{"compound": "Ru", "space_group": "P6_3/mmc, #194", "system": "cleavage along a (0001) plane doped with Fe at Ru sites, 3.95 Fe per nm² or 1 per 4 primitive cells of the plane, neutral cell, cut between atomic planes 2.13 Å apart", "method": "RPBE on rescaled r2SCAN geometries", "remark": "not checked against measurements", "rigid ΔW_sep per Fe atom (doped minus pure crystal) [eV]": -0.36, "σ_max of the rigid traction–separation curve (estimated at the r²SCAN peak position) [GPa]": 33.2, "estimated change in peak cohesive stress (σ_max − σ_max,pure)/σ_max,pure at the r2SCAN peak-traction opening [%]": -4.9}